Calculations on Sc2O2S in No. 164 with WC (remark: without LO-TO splitting) yield a maximum zone-center phonon frequency (no LO-TO splitting) of 507 cm-1.

With HSE06, we obtain for SrMg2H6 in P4/mmm (remark: without LO-TO splitting) a maximum zone-center phonon frequency (no LO-TO splitting) of 1783 cm-1.

Calculations on Al6N2P2SbAs in No. 1 with PBEsol (remark: without LO-TO splitting) yield a maximum zone-center phonon frequency (no LO-TO splitting) of 662 cm-1.

With rVV10, we obtain for GaSeCl in No. 11 (on the lattice of GaSCl) (remark: without LO-TO splitting) a maximum zone-center phonon frequency (no LO-TO splitting) of 402 cm-1.